Simulation summary

1. orthorhombic TaWMo4 in Cmmm: r2SCAN atomic volume 16.1 Å3/atom